Within DFT (r2SCAN), tetragonal PdIn4 (space group P4/mmm, tetragonal) is found to have an imaginary dielectric function ε2 (interband only) at 0.5 eV of 91, an imaginary dielectric function ε2 (interband only) at 0.75 eV of 53, an imaginary dielectric function ε2 (interband only) at 1 eV of 27, an imaginary dielectric function ε2 (interband only) at 1.25 eV of 23, an imaginary dielectric function ε2 (interband only) at 1.5 eV of 25 and an imaginary dielectric function ε2 (interband only) at 2 eV of 16.
Within DFT (r2SCAN), tetragonal Ag3Au4Sn (space group I4/mmm, tetragonal) is found to have an imaginary dielectric function ε2 (interband only) at 3 eV of 6.8 and an imaginary dielectric function ε2 (interband only) at 5 eV of 4.3.
Within DFT (r2SCAN), hexagonal CaNi4Zn (space group P-6m2, hexagonal) is found to have an imaginary dielectric function ε2 (interband only) at 0.5 eV of 80, an imaginary dielectric function ε2 (interband only) at 0.75 eV of 53, an imaginary dielectric function ε2 (interband only) at 1 eV of 40, an imaginary dielectric function ε2 (interband only) at 1.25 eV of 38, an imaginary dielectric function ε2 (interband only) at 1.5 eV of 31 and an imaginary dielectric function ε2 (interband only) at 2 eV of 19.
Within DFT (r2SCAN), Sc2Zn4Al3 (space group Cmce) is found to have an imaginary dielectric function ε2 (interband only) at 3 eV of 15 and an imaginary dielectric function ε2 (interband only) at 5 eV of 8.9.
TaSi2 (space group I4/mmm) was studied in DFT (r2SCAN), where its imaginary dielectric function ε2 (interband only) at 0.5 eV equals 5.6, its imaginary dielectric function ε2 (interband only) at 0.75 eV equals 12, its imaginary dielectric function ε2 (interband only) at 1 eV equals 15, its imaginary dielectric function ε2 (interband only) at 1.25 eV equals 18, its imaginary dielectric function ε2 (interband only) at 1.5 eV equals 18 and its imaginary dielectric function ε2 (interband only) at 2 eV equals 20.
Within DFT (r2SCAN), orthorhombic Ca4NiGa3 (space group Pmm2, orthorhombic) is found to have an imaginary dielectric function ε2 (interband only) at 0.5 eV of 45, an imaginary dielectric function ε2 (interband only) at 0.75 eV of 39, an imaginary dielectric function ε2 (interband only) at 1 eV of 29, an imaginary dielectric function ε2 (interband only) at 1.25 eV of 20, an imaginary dielectric function ε2 (interband only) at 1.5 eV of 18 and an imaginary dielectric function ε2 (interband only) at 2 eV of 12.
rhombohedral CaAg3Sn3 (space group R-3, rhombohedral) was studied in DFT (r2SCAN), where its imaginary dielectric function ε2 (interband only) at 0.5 eV equals 81, its imaginary dielectric function ε2 (interband only) at 0.75 eV equals 69, its imaginary dielectric function ε2 (interband only) at 1 eV equals 47, its imaginary dielectric function ε2 (interband only) at 1.25 eV equals 41, its imaginary dielectric function ε2 (interband only) at 1.5 eV equals 33 and its imaginary dielectric function ε2 (interband only) at 2 eV equals 27.
tetragonal LaRhCuP2 (space group I-4m2, tetragonal) was studied in DFT (r2SCAN), where its imaginary dielectric function ε2 (interband only) at 3 eV equals 11 and its imaginary dielectric function ε2 (interband only) at 5 eV equals 9.3.
Nb3Ag (space group Cmmm) was studied in DFT (r2SCAN), where its imaginary dielectric function ε2 (interband only) at 3 eV equals 16 and its imaginary dielectric function ε2 (interband only) at 5 eV equals 13.
Within DFT (r2SCAN), Rh2Ir (space group I4/mmm) is found to have an imaginary dielectric function ε2 (interband only) at 3 eV of 16 and an imaginary dielectric function ε2 (interband only) at 5 eV of 3.9.
tetragonal Hf4NbAl3 (space group P4/mmm, tetragonal) was studied in DFT (r2SCAN), where its imaginary dielectric function ε2 (interband only) at 0.5 eV equals 28, its imaginary dielectric function ε2 (interband only) at 0.75 eV equals 30, its imaginary dielectric function ε2 (interband only) at 1 eV equals 37, its imaginary dielectric function ε2 (interband only) at 1.25 eV equals 38, its imaginary dielectric function ε2 (interband only) at 1.5 eV equals 35 and its imaginary dielectric function ε2 (interband only) at 2 eV equals 33.
CaIn(BO3)2 (space group R-3) was studied in DFT (r2SCAN), where its imaginary dielectric function ε2 (interband only) at 3 eV equals 0.25 and its imaginary dielectric function ε2 (interband only) at 5 eV equals 0.15.